* emplectite (CuBiS2): LDA (remark: doubtful: it includes the strain energy of another functional's geometry) formation energy from the elements -0.4 eV atom⁻¹; vs measured: formation enthalpy = -138.2 kJ/mol (298 K, EMF)
* Al2GaAs3 (space group I-4m2), (100) surface, 8.0 Å film: GGA-PBE calculated bandgap 1.1 eV
* ordered Sc0.5In0.5N (10-10) surface (space group R-3m), 5.6 Å thin film: GGA-PBE (remark: doubtful: it includes the strain energy of another functional's geometry) surface energy 2.5 J m-2
* monoclinic Li2ZrO3 (space group C2/c), (010) surface, 9.1 Å film: GGA-PBE surface energy 2.2 J m-2
* BiCrS2Br2 (space group Pmm2), sheet, 1 layer: vdW-DF2 magnetization M 0.5 μB/atom
* HfTaSi2 (space group R-3m), neutral hafnium vacancy, 28 atoms per supercell: GGA-PBEsol average outward breathing displacement of the defect's nearest neighbours -0.442 angstrom, maximum displacement of a host atom from its unrelaxed position 0.621 angstrom
* NaCu4Sb2 (11-20) surface (space group R-3m), 8.6 Å thin film: PET-MAD-S 1.6 (machine-learned potential) surface energy 0.7 J m-2
* YInTeSe (space group R3m): GGA-PBEsol a 4.189 angstrom, lattice parameter c 23.32 angstrom
* TiNiGa (space group P-62m): GGA-PBEsol average DOS within approximately ±0.2 eV of the Fermi level 0.603 states/eV per atom
* GaAl2PAs2 (space group Cm): r²SCAN a 13.14 angstrom, lattice constant b 3.965 angstrom, lattice parameter c 5.603 angstrom, D_calc 3.828 g cm⁻³, average nearest-neighbour interatomic distance 2.400 angstrom, average bond length from As to its 4 closest atoms 2.451 angstrom
* Sc4YN5 (space group C2/m), carbon at the nitrogen position (next to 4 Sc and 2 Y), doped with 6.67% carbon: r²SCAN a 10.76 angstrom, lattice constant b 3.248 angstrom, lattice parameter c 7.985 angstrom, mean distance between the dopant and its 6 nearest neighbours 2.337 angstrom, per-atom volume change ΔV/V0 0.770 %
* sodium tantalum oxide (NaTaO3) (space group Cmcm), (1 0 0) surface, 10.8 Å thin film: GGA-PBEsol valence band maximum below the vacuum level 7.1 eV
* MgHfB4 (space group Pmmm), titanium at the hafnium position, doped with 12.5% titanium: GGA-PBEsol average DOS within approximately ±0.4 eV of the Fermi level 0.219 states/eV per atom
* lithium gallium sulfide (LiGaS2) (space group P3m1), (11-20) surface, 3.8 Å thin film: GGA-PBEsol surface energy 0.3 J m-2
* Y3Sc4InN8 (space group Pmmm), neutral Y-on-Sc antisite, 32-atom cell: GGA-PBEsol average outward breathing displacement of the defect's nearest neighbours 0.071 angstrom, maximum displacement of a host atom from its unrelaxed position 0.087 angstrom
* GaInO3 (space group R-3), (0001) surface, 4.7 Å film: GGA-PBEsol average nearest-neighbour interatomic distance 1.992 angstrom, slab thickness between the outermost nuclei 3.038 angstrom, minimum interatomic distance 1.990 angstrom
* Au2Ag (0001) surface (space group P-3m1), 21.1 Å thin film: GGA-PBEsol average DOS within approximately ±0.2 eV of the Fermi level 0.285 states/eV per atom
* white tin (elemental tin), (1 1 0) surface, 10.3 Å thin film: LDA (VWN) (remark: doubtful) average DOS within approximately ±0.2 eV of the Fermi level 0.618 states/eV per atom
* LiPd2Cu (1 1 0) surface (space group Fm-3m), 10.6 Å thin film: GGA-PBE surface energy 1.2 J m-2
* Nb2CN (space group Pmmn), (001) surface, 12.5 Å film: r²SCAN work function 3.3 eV
* CoNiSi4 (space group R-3m), (11-20) surface, 7.6 Å film: GGA-PBE average nearest-neighbour interatomic distance 2.321 angstrom, slab thickness between the outermost nuclei 5.846 angstrom, minimum interatomic distance 2.294 angstrom
* Mg2SSe (space group R-3m), (11-20) surface, 9.4 Å film: RPBE EA 3.7 eV
* Ag3Cd (space group P63/mmc), neutral cadmium vacancy, 24-atom supercell, Ag-rich conditions: PET-OMAD-S (machine-learned potential) energy of formation 1.1 eV
* HfGeTe4 (space group Cmc21): HSE06@PBE calculated lowest direct band-gap energy E_dir 0.678 eV